Simulation summary

formula, symmetry, theory, result, observed
Li2BaSe2, "P-3m1, No. 164", DD-PBE0, calculated energy band gap 3.76 eV, -
silver gallium telluride, "I-42d, No. 122", r2SCAN, "ρ_calc 5.852 g/cm3; average nearest-neighbor distance 2.679 Å; a 6.364 Å; c-axis lattice parameter 12.13 Å; ⟨dNN⟩ (Te site, 4-fold coordination) 2.715 Å", "density = 6.05 g/cm³ (chalcopyrite, X-ray), a = 6.301, c = 11.96 Å (chalcopyrite, 298 K)"
PtNiCuAl3, P4mm, PET-OMat-S (machine-learned potential), GH 41.82 GPa; E_Hill 114.7 GPa; C11 160.1 GPa; C12 143.3 GPa; C13 135.5 GPa; C33 190.5 GPa, -
Ta5W3N8, "C2/m, No. 12", MACE-MPA-0 (machine-learned potential), bulk elastic modulus 427 GPa, -